According to PET-MAD-S 1.6 (machine-learned potential), LaAg2AlPb in I4mm, tetragonal (100% unlike-species pairs, I4mm ordering) has a volume of 23.4 Å³/atom.
According to HSE06, W2IrPtNi2 in P4mm, tetragonal has a computed band gap of 0.00 eV.